PBEsol predicts that N substituting for C in Mn23C6 (Fm-3m) (1 in 6) (remark: doubtful) has a near-Fermi-level density of states (DOS, window half-width ≈ 0.4 eV) of 1.103 states/eV per atom, a spin polarization P close to the Fermi level of 5.29 %, a total spin magnetic moment of the cell of 11.17 μ_B and a largest local spin magnetic moment μ_spin of 1.876 μ_B.
r²SCAN-L predicts that Hf6CuGa2 (P-62m) has a near-Fermi-level density of states (DOS, window half-width ≈ 0.4 eV) of 0.878 states/eV per atom.
optB88-vdW predicts that Mg substituting for Pd in B2 PdCu (25% Mg doping) has a near-Fermi-level density of states (DOS, window half-width ≈ 0.4 eV) of 0.327 states/eV per atom.
HISS predicts that Pb substituting for Sb in NiSnSb (R-3m) (site fraction 1/8) has a near-Fermi-level density of states (DOS, window half-width ≈ 0.4 eV) of 0.373 states/eV per atom.
r²SCAN+SOC predicts that vanadium substituting for Nb in Ti3NbGe8 (C222) (site fraction 1/4) has a near-Fermi-level density of states (DOS, window half-width ≈ 0.4 eV) of 0.318 states/eV per atom.
r2SCAN gives neutral antisite Cu on the Mg sublattice (site 2 of 2) in Mg2Cu (Fddd) (36 atoms per supercell) a near-Fermi-level density of states (DOS, window half-width ≈ 0.4 eV) of 0.301 states/eV per atom.
HSE12s predicts that Al substituting for Ni in HfNbNiGe2 (C2/m) (site fraction 1/6) has a near-Fermi-level density of states (DOS, window half-width ≈ 0.4 eV) of 0.325 states/eV per atom.
r2SCAN predicts that a neutral Sc vacancy (next to 2 In and 10 Sc) in Sc7In (Fm-3m) (32-atom cell) has a near-Fermi-level density of states (DOS, window half-width ≈ 0.4 eV) of 1.409 states/eV per atom.
r2SCAN gives FeIr4Co3 (I4/mmm) a near-Fermi-level density of states (DOS, window half-width ≈ 0.4 eV) of 1.183 states/eV per atom, a spin polarization P close to the Fermi level of -8.46 % and a largest local spin magnetic moment μ_spin of 3.144 μ_B.
HSE06 gives Na substituting for Ca in CaFePN (P4/nmm) (site fraction 1/8) a near-Fermi-level density of states (DOS, window half-width ≈ 0.4 eV) of 0.123 states/eV per atom.
r2SCAN gives Fe4GaAl3 (Pmmm) (remark: doubtful) a near-Fermi-level density of states (DOS, window half-width ≈ 0.4 eV) of 0.762 states/eV per atom, a spin polarization P close to the Fermi level of -30.84 % and a largest local spin magnetic moment μ_spin of 1.707 μ_B.
r2SCAN predicts that P substituting for Se (site 2 of 2) in Pt3Se4 (R-3m) (1 in 16) has a near-Fermi-level density of states (DOS, window half-width ≈ 0.4 eV) of 0.294 states/eV per atom.
MS-PBEl predicts that Al4Zr2C5 (R-3m) has a near-Fermi-level density of states (DOS, window half-width ≈ 0.4 eV) of 0.157 states/eV per atom.
PBEsol gives a neutral Sn self-interstitial in AuInSn (Cm) (36 atoms per supercell) a near-Fermi-level density of states (DOS, window half-width ≈ 0.4 eV) of 0.359 states/eV per atom.
PBEsol gives Cd substituting for Al (site 5 of 5) in CoNiCu3Al5 (P4mm) (site fraction 1/20) a near-Fermi-level density of states (DOS, window half-width ≈ 0.4 eV) of 0.286 states/eV per atom, a spin polarization P close to the Fermi level of -5.38 %, a total spin magnetic moment of the cell of 2.034 μ_B and a largest local spin magnetic moment μ_spin of 0.555 μ_B.
HSE06 gives a neutral vacant Ru site in ScRuNiSi2 (I-4m2) (25 atoms per supercell) a near-Fermi-level density of states (DOS, window half-width ≈ 0.4 eV) of 0.328 states/eV per atom.
PBEsol gives Os substituting for Fe (site 2 of 3) in Ti2Fe3Ge2 (R3m) (site fraction 1/12) a near-Fermi-level density of states (DOS, window half-width ≈ 0.4 eV) of 0.852 states/eV per atom, a spin polarization P close to the Fermi level of -37.76 %, a total spin magnetic moment of the cell of 5.742 μ_B and a largest local spin magnetic moment μ_spin of 1.291 μ_B.
r2SCAN predicts that Au substituting for Pd (5-fold site) in Sr3Pd4Sn7 (P-1) (site fraction 1/8) has a near-Fermi-level density of states (DOS, window half-width ≈ 0.4 eV) of 0.419 states/eV per atom.
HSE06 gives Ru substituting for Ir in Mg3ZrIr4 (P4/mmm) (site fraction 1/16) a near-Fermi-level density of states (DOS, window half-width ≈ 0.4 eV) of 0.305 states/eV per atom.
r2SCAN predicts that Cd substituting for Ag (next to 8 Ag and 4 Au) in Au2Ag3 (I4/mmm) (site fraction 1/15) has a near-Fermi-level density of states (DOS, window half-width ≈ 0.4 eV) of 0.244 states/eV per atom.
r²SCAN+rVV10 gives Ge substituting for Si in Zr2Si2TeSe (P4mm) (site fraction 1/8) a near-Fermi-level density of states (DOS, window half-width ≈ 0.4 eV) of 0.156 states/eV per atom.
PBEsol gives F substituting for O in CmO2 (Fm-3m) (site fraction 1/16) (remark: doubtful) a near-Fermi-level density of states (DOS, window half-width ≈ 0.4 eV) of 0.613 states/eV per atom and a spin polarization P close to the Fermi level of 100 %.
vdW-DF3-opt1 gives Cd substituting for Zn in Pd8Zn2P (P4/mmm) (site fraction 1/8) a near-Fermi-level density of states (DOS, window half-width ≈ 0.4 eV) of 0.693 states/eV per atom.
MS2 gives Ba2Mg6Sn3 (P31m) a near-Fermi-level density of states (DOS, window half-width ≈ 0.4 eV) of 0.357 states/eV per atom.
r2SCAN gives ScMg2Cu2 (P-1) (remark: doubtful: the cells may differ in a second way, such as a distortion that only some of them made, so their differences needn't come from the stated change) a near-Fermi-level density of states (DOS, window half-width ≈ 0.4 eV) of 0.508 states/eV per atom.
BLYP predicts that Ge substituting for Co in Co2AlSi2 (P-3m1) (site fraction 1/12) has a near-Fermi-level density of states (DOS, window half-width ≈ 0.4 eV) of 0.250 states/eV per atom.
r2SCAN gives Ta2W2Mo (R-3m) a near-Fermi-level density of states (DOS, window half-width ≈ 0.4 eV) of 0.553 states/eV per atom.
r²SCAN+rVV10 gives CrMnAl (I4mm) a near-Fermi-level density of states (DOS, window half-width ≈ 0.4 eV) of 0.581 states/eV per atom.
HSE06 gives neutral antisite Sn on the Zr sublattice (13-fold site) in Zr2Ni3Sn2 (R3m) (28 atoms per supercell) a near-Fermi-level density of states (DOS, window half-width ≈ 0.4 eV) of 0.229 states/eV per atom.
WC predicts that Cd substituting for Nb (3-fold site) in Nb4AlC3 (P63/mmc) (12.5% Cd doping) has a near-Fermi-level density of states (DOS, window half-width ≈ 0.4 eV) of 0.324 states/eV per atom.
r2SCAN gives PtAg4 (I4/m) a near-Fermi-level density of states (DOS, window half-width ≈ 0.4 eV) of 0.265 states/eV per atom.
TASK gives Sc2RhZn (Fm-3m) a near-Fermi-level density of states (DOS, window half-width ≈ 0.4 eV) of 0.519 states/eV per atom.